- Cu2NiMn3O8 (space group R-3m), at 300 K: r2SCAN+U median free path (heat carriers) 25 nm, median speed (heat carriers) 3.0 km/s, median lifetime (heat carriers) 6.5 ps
- MgTe2Zn (space group #8): r2SCAN and r2SCAN+rVV10 (remark: signs depend on the cell's orientation) ions' part of the Pockels coefficient (r13) 0.14 pm/V, ions' part of the Pockels coefficient (r51) -0.07 pm/V, ions' part of the Pockels coefficient (r21) -0.15 pm/V, ions' part of the Pockels coefficient (r11) -0.17 pm/V, ions' part of the Pockels coefficient (r62) -0.04 pm/V, ions' part of the Pockels coefficient (r33) -0.12 pm/V